PBE gives HfZrTi2O8 in I-4 an effective mass of electrons of 3.81 m₀.

r²SCAN predicts that ZrSn3S8 in #166 (+1.5% biaxial strain in the (0001) plane, other dimensions held) has an effective mass of electrons of 0.48 m₀.

LDA predicts that CsRbMgSe2 in #115 has an effective mass of electrons of 0.33 m₀.

PBE+D3(BJ) gives BiAlO3 in P63/mmc (on the lattice of LuAlO3) an effective mass of electrons of 0.26 m₀.